Within PBE, an atomically thin sheet of SSeW (remark: doubtful) is found to have an electron affinity χ of 3.36 eV.
A sheet of MnI2 (+1% uniaxial strain along a shortest lattice vector) was studied in PBE, where its electron affinity χ equals 4.06 eV.
An atomically thin sheet of InS (indium monosulfide) was studied in r2SCAN, where its electron affinity χ equals 4.40 eV.
Within RPBE, an atomically thin sheet of Bi$_{3}$Br$_{3}$Pt$_{4}$Tl$_{2}$ (using the Pt$_{4}$Tl$_{2}$Bi$_{3}$I$_{3}$ cell parameters) (remark: doubtful) is found to have an electron affinity χ of 3.57 eV.
An atomically thin sheet of BiSbSe$_{4}$Sn was studied in WC (remark: doubtful), where its electron affinity χ equals 5.07 eV.
An atomically thin sheet of GeSb$_{2}$Te$_{4}$ (GST124) was studied in PBE (remark: doubtful), where its electron affinity χ equals 4.56 eV.
Within WC, an atomically thin sheet of MgO$_{8}$Sn$_{6}$Zn (ε$_{biax}$ = +4% in plane) (remark: doubtful) is found to have an electron affinity χ of 2.40 eV.
An atomically thin sheet of HfSSe was studied in PBE, where its electron affinity χ equals 5.65 eV.
An atomically thin sheet of PbS (lead sulfide) (using the SnS cell parameters) was studied in HSE06@PBE, where its electron affinity χ equals 2.87 eV.
A sheet of BaSn3O4 (on the lattice of PbSn3O4) was studied in BLYP+SOC (remark: doubtful), where its electron affinity χ equals 3.55 eV.
Within HSEsol, an atomically thin sheet of AuBr (gold(I) bromide) (uniaxial ΔL/L$_{0}$ = +6% along the in-plane direction orthogonal to a shortest lattice vector) is found to have an electron affinity χ of 3.03 eV.
Within LDA, a sheet of SnO is found to have an electron affinity χ of 2.53 eV.
Within PBEsol, a sheet of Sn2SO (-1% biaxial strain in its plane) (remark: doubtful) is found to have an electron affinity χ of 3.68 eV.
An atomically thin sheet of Ge$_{2}$SSe (ε$_{biax}$ = -1.2% in plane) was studied in PBE0@PBE, where its electron affinity χ equals 2.82 eV.
A sheet of PbO (+3% uniaxial strain in its plane, at right angles to a shortest lattice vector) was studied in PBE, where its electron affinity χ equals 2.00 eV.
An atomically thin sheet of Ge$_{2}$PtS$_{3}$Se$_{3}$ (ε$_{biax}$ = +1% in plane) was studied in HSE06@PBE (remark: doubtful), where its electron affinity χ equals 4.87 eV.
A sheet of MoTe2 was studied in LAK, where its electron affinity χ equals 3.81 eV.
An atomically thin sheet of GeSe (germanium selenide) was studied in PBEsol, where its electron affinity χ equals 3.45 eV.
An atomically thin sheet of GeO$_{4}$Sn$_{3}$ was studied in BLYP+SOC (remark: doubtful), where its electron affinity χ equals 2.50 eV.
Within PBE, a sheet of Mo2SSe3 (remark: doubtful) is found to have an electron affinity χ of 3.82 eV.
Within WC, a sheet of MoO3 is found to have an electron affinity χ of 6.78 eV.
Within HSE06@PBE, a sheet of WMoS2Se2 is found to have an electron affinity χ of 3.50 eV.
A sheet of PbSnO2 was studied in PBE0@PBE, where its electron affinity χ equals 1.63 eV.
Within HSE06@PBE, a sheet of Sb2Te3 is found to have an electron affinity χ of 4.02 eV.